First-principles data

CdI2-type VCl<sub>2</sub>
functional: r2SCAN+U+rVV10 shifted to the HSE06 gap
ordinary refractive index at 589 nm: 1.93
n (E ∥ c, λ = 589 nm): 1.85

KPaPd<sub>2</sub>Sb<sub>2</sub> (P-3m1)
functional: r2SCAN shifted to the HSE06 gap + SOC
ordinary refractive index at 589 nm: 3.30
n (E ∥ c, λ = 589 nm): 2.84

CrSnTaO<sub>6</sub> (P-31c)
functional: r2SCAN+U shifted to the HSE06 gap
ordinary refractive index at 589 nm: 2.24
n (E ∥ c, λ = 589 nm): 2.14

KBiSe<sub>2</sub> (R-3m)
functional: r2SCAN shifted to the HSE06 gap + SOC
ordinary refractive index at 589 nm: 3.92
n (E ∥ c, λ = 589 nm): 3.26

SrAgZn<sub>2</sub>F<sub>8</sub> (I-4)
functional: r2SCAN shifted to the HSE06 gap
ordinary refractive index at 589 nm: 1.83
n (E ∥ c, λ = 589 nm): 1.71

SrLaAuTeSe<sub>2</sub> (Cmcm)
functional: r2SCAN+rVV10 shifted to the HSE06 gap
n (E ∥ a, λ = 589 nm): 3.22
b-axis refractive index at 589 nm: 3.06
n (E ∥ c, λ = 589 nm): 3.11

BaZr<sub>4</sub>N<sub>6</sub> (Cmcm)
functional: r2SCAN shifted to the HSE06 gap
n (E ∥ a, λ = 589 nm): 3.41
b-axis refractive index at 589 nm: 3.33
n (E ∥ c, λ = 589 nm): 3.10

NH<sub>4</sub>BePO<sub>4</sub> (Pna2<sub>1</sub>)
functional: r2SCAN shifted to the HSE06 gap
n (E ∥ a, λ = 589 nm): 1.58
b-axis refractive index at 589 nm: 1.56
n (E ∥ c, λ = 589 nm): 1.56

Y<sub>2</sub>BiFeO<sub>7</sub> (Imma)
functional: r2SCAN+U shifted to the HSE06 gap
n (E ∥ a, λ = 589 nm): 2.51
b-axis refractive index at 589 nm: 2.29
n (E ∥ c, λ = 589 nm): 2.36

K3La2PrS6 (C2/m)
functional: r2SCAN+rVV10 shifted to the HSE06 gap
n(589 nm) at 34° from c: 2.15
refractive index at 589 nm for light polarized at 50° to a: 2.30
b-axis refractive index at 589 nm: 2.30

AgBiO<sub>2</sub> (P2<sub>1</sub>/m)
functional: r2SCAN+rVV10 shifted to the HSE06 gap
589 nm index of refraction with vibration direction approximately normal to (100): 2.43
n(589 nm) at 8° from c: 2.59
b-axis refractive index at 589 nm: 2.65

RbNpTeSe (R3m)
functional: r2SCAN+rVV10 shifted to the HSE06 gap
ordinary refractive index at 589 nm: 3.03
n (E ∥ c, λ = 589 nm): 2.44